formula & space group & system & method & remark & top zone-centre optical mode [cm-1] \\
\hline
cubic LiLuPdGe & F4̄3m, no. 216 & - & DFT (PBEsol) & without LO-TO splitting & 360 \\
tetragonal CoPtPd₂ & I4̄m2, no. 119 & - & EAM (force field) & without LO-TO splitting & 230 \\
tetragonal Nb₄Ru₂NiAl₉ & P4mm, no. 99 & - & DFT (PBEsol) & without LO-TO splitting & 383 \\
orthorhombic Hf₅C₄N & Immm, no. 71 & - & DFT (PBEsol) & without LO-TO splitting & 646 \\
trigonal FeCoGa & P3m1, no. 156 & - & PET-OMat-S (machine-learned potential) & without LO-TO splitting & 274 \\
tetragonal TaNbN & P4/nmm, no. 129 & - & PET-OMat-S (machine-learned potential) & without LO-TO splitting & 576 \\
tetragonal CsAg₂P & I4₁/amd, no. 141 & - & MACE-MPA-0 (machine-learned potential) & doubtful: it relaxed to a cell whose proportions differ from the given one's by over 8%; without LO-TO splitting & 380 \\
Co3Pd5 & P4/mmm & - & r2SCAN meta-GGA & without LO-TO splitting & 244 \\
rhombohedral Ti₃VCrN₅ & R3m, no. 160 & - & r2SCAN meta-GGA & doubtful; without LO-TO splitting & 642 \\
trigonal InAl₂N₂As & P3m1, no. 156 & - & PET-OMAD-S (machine-learned potential) & without LO-TO splitting & 688 \\
NiRh2Cu5 & Pmmm & - & PET-OMat-S (machine-learned potential) & without LO-TO splitting & 268 \\
tetragonal C₄H₁₂Cl₂CoN₂₀ & P4nc, no. 104 & P = 8 GPa & DFT (PBEsol) & without LO-TO splitting & 3437 \\